Simulation summary

At the DFT-r2SCAN level, the (110) cubic strontium hafnium sulfide surface in Pm-3m shows an E_surf of 0.4 J/m².

At the DFT-r2SCAN level, Y2Ni2In in Cmmm shows a V/N of 20 A^3/atom.

At the r²SCAN+rVV10 level, the (110) half-Heusler LuAuPb surface shows an electron work function of 4.1 eV.

According to DFT-PBE, cubic Li2MgPt in Fm-3m has a mass density of 6.56 g/cm3, a formation energy with respect to competing phases of 64 meV atom⁻¹, an E_coh per atom of 3.03 eV/atom and a total DOS at the Fermi energy of 0.33 per eV per atom.